r²SCAN predicts that tetragonal Zr4NbNi4P4 [I4/m, #87] (remark: metallic, and in good metals electrons carry most of the heat) has a bulk over shear modulus of 1.84, a longitudinal sound speed of 6.69 km/s, a transverse sound speed of 3.76 km/s, a mean sound speed of 4.18 km/s, a Debye temperature of 510 K and a minimum lattice thermal conductivity of 1.3 W/(m K).